Simulation summary

compound  functional  remark  result
Fm-3m MgO(100) on R3c BaB2O4(11-20)  r²SCAN+rVV10  -  work of separation 0.68 J/m²; shortest distance across 1.97 Å; interface dipole 0.82 eV
Co2Si(001)/LaRu2(111)  r²SCAN+rVV10  -  work of separation 2.99 J/m²; shortest distance across 2.41 Å; contact potential 1.94 eV
Ta2C(0001)/Ir(111)  r²SCAN+rVV10  -  work of separation 6.71 J/m²; shortest distance across 2.50 Å; contact potential -0.59 eV
BaZrN2(001)/PrScO3(101)  r²SCAN+rVV10  -  work of separation 2.34 J/m²; shortest distance across 2.20 Å; interface dipole -1.67 eV
Mo3Si(100)/AlF3(01-12)  r²SCAN+rVV10  this method failed a lab check: work of separation  work of separation 0.66 J/m²
BaS3(001)/KBr(100)  r²SCAN+rVV10  -  work of separation 0.19 J/m²; shortest distance across 3.28 Å; interface dipole 0.15 eV
SnO(001)/Sr2Nb2O7(010)  r²SCAN+rVV10  -  work of separation 0.36 J/m²; shortest distance across 3.46 Å; interface dipole -0.02 eV
BiInO3(110)/SrO(100)  r²SCAN+rVV10  -  work of separation 0.75 J/m²; shortest distance across 2.19 Å; interface dipole 1.07 eV
MgPSe3(0001)/YOF(0001)  r²SCAN+rVV10  -  work of separation 0.35 J/m²; shortest distance across 3.28 Å; interface dipole -0.31 eV
TaN(10-11) (P-62m)/Cu3TaSe4(110)  r²SCAN+rVV10  this method failed a lab check: work of separation  work of separation 1.27 J/m²
Cu3Al(021)/MoN(10-11)  r²SCAN+rVV10  -  work of separation 2.99 J/m²; shortest distance across 1.94 Å; contact potential 0.94 eV
LaZn(110)/Cs2HgO2(001)  r²SCAN+rVV10  this method failed a lab check: work of separation  work of separation 1.40 J/m²
β-gallia-type Ga2O3(100) with a La(111) overlayer  r²SCAN+rVV10  this method failed its lab check  work of separation 1.53 J/m²; work of adhesion (at most twice the metal's surface energy) 1.53 J/m²
F-43m AlAs(111)A on P-421m BaS3(101)  r²SCAN+rVV10  -  work of separation 1.05 J/m²; shortest distance across 2.13 Å; interface dipole 0.62 eV
CrI3(0001)/Rb2Te(111)  r²SCAN+rVV10  -  work of separation 0.22 J/m²; shortest distance across 3.57 Å; interface dipole 1.64 eV
Cu(100)/CsPbF3(100)  r²SCAN+rVV10  this method failed a lab check: work of separation  work of separation 0.53 J/m²